Calculated properties

TPSS predicts that SiO2 in P6222 (remark: doubtful) has a directionally averaged hole effective mass (harmonic mean) of 2.963 m_e.

DFT (PBE) predicts that Hf₂CdMgO₆ in Pmn2₁, orthorhombic (remark: doubtful) has a directionally averaged hole effective mass (harmonic mean) of 2.009 m_e.

DFT-LDA gives RbOH in Cmcm, orthorhombic a directionally averaged hole effective mass (harmonic mean) of 1.587 m_e.

mBJ gives ZnMg₇O₈ in P2/m, monoclinic a directionally averaged hole effective mass (harmonic mean) of 2.671 m_e.

DFT (PBE) predicts that SnGeSiN₄ in Pm, monoclinic ([010]–[001] shear strain: +3.6%) (remark: doubtful: the k-points may have missed a band edge, or a crossing of bands) has a directionally averaged hole effective mass (harmonic mean) of 1.666 m_e.

DFT (PBE) predicts that Zr₃SrBa₂O₉ in Pmm2, orthorhombic (remark: doubtful) has a directionally averaged hole effective mass (harmonic mean) of 1.356 m_e.

DFT (PBEsol) predicts that cubic perovskite AlYO₃ in Pm-3m, cubic has a directionally averaged hole effective mass (harmonic mean) of 0.723 m_e, a Hill shear modulus of 148.2 GPa, a Hill-averaged Young's modulus of 361.9 GPa, a c11 of 404.7 GPa and a c12 of 122.0 GPa.

r2SCAN meta-GGA predicts that pre-perovskite TiPbO₃ has a directionally averaged hole effective mass (harmonic mean) of 1.129 m_e.

DFT-LDA gives AlGa₆P₂As₅ in R3m, rhombohedral (-2% axial strain in the [0001] direction) a directionally averaged hole effective mass (harmonic mean) of 0.135 m_e.

SCAN gives VAlY₂O₇ in Cm, monoclinic (remark: doubtful) a directionally averaged hole effective mass (harmonic mean) of 5.990 m_e.

r2SCAN meta-GGA gives TiO₂ in P3₂21, trigonal (-1.2% equibiaxial strain in (11-20)) (remark: doubtful) a directionally averaged hole effective mass (harmonic mean) of 1.699 m_e. Measurements on unstrained TiO2 (anatase, I41/amd) find a hole mass of 0.8 m_e.

DFT (PBE) predicts that a 2D form of Bi₄Sb₂Se₉ has a directionally averaged hole effective mass (harmonic mean) of 0.801 m_e.